## Al₂Ba₃C₂Hf₃ (P4̄m2)
GGA-PBE results
a: 4.789 Å
c-axis length: 10.80 Å
volumetric mass density: 6.874 g/cm3
average distance from each atom to its closest neighbor: 2.613 Å

## CrO₄V-III, -1% uniaxial strain along [001]
PBE+U results
magnetic moment: 0.5 μB per atom